First-principles data

compound; symmetry; functional; remark; result
ZnBa4Si3(001) surface; No. 25; RPBE; on the first side of (001), next to Ba and Zn; "RPBE energy barrier for dissociative chemisorption of H2(g) 0.285 eV; ETS for H2 dissociation in RPBE 0.29 eV; final-state energy EFS for H2 dissociation (adjacent fragments, RPBE) -0.49 eV"
Mo3W(331) surface; No. 225; DFT-LDA; -; surface formation energy 3.55 J m⁻²